Simulation summary

Crystal, Space group, System, Method, Remark, WF [eV]
Pt2B, P63/mmc, "(10-10) surface, 7.6 Å film", PBE, "doubtful: the cells may differ in a second way, such as a distortion that only some of them made, so their differences needn't come from the stated change", 5.3
Si₂CGe, R3m, "(112̄0) surface, 5.1-Å-thick slab", LDA, -, 4.9
Ta₃V₂C₅, Immm, "(001) surface, 15.3-Å-thick slab", PBEsol, -, 4.2
B27 TiSi, -, "(010) surface, 3.6-Å-thick slab", PW91, -, 4.1